[DD-RSH-CAM] FeSi-type RuSi in P213, interstitial argon (Ar(i)) (remark: this charge state isn't settled): dNN(Ar–Ru) at q = -1 = 2.17 angstrom, dNN(Ar–Ru) at q = -2 = 2.17 angstrom